Calculated properties

compound  symmetry  system  theory  result
As2 Co1 U1  P4/nmm  -  LDA  near-Fermi-level density of states (DOS, window half-width ≈ 0.2 eV) 1.785 states/eV per atom; spin polarization ratio near the Fermi energy 42.20 %; highest spin magnetic moment among all atomic sites 0.805 Bohr magnetons
Ni4AgAl5  P4/mmm  (101) surface, 11.3 Å film  r²SCAN+rVV10  near-Fermi-level density of states (DOS, window half-width ≈ 0.2 eV) 0.436 states/eV per atom
(100)-oriented Co1 Rh2 Sn1 surface  I4/mmm  8.0 Å thick film  LDA  near-Fermi-level density of states (DOS, window half-width ≈ 0.2 eV) 1.511 states/eV per atom; spin polarization ratio near the Fermi energy -52.64 %; highest spin magnetic moment among all atomic sites 1.783 Bohr magnetons
(001)-oriented Hf2 Mg1 S4 surface  C2/m  5.5 Å thick film  mBEEF  near-Fermi-level density of states (DOS, window half-width ≈ 0.2 eV) 0.654 states/eV per atom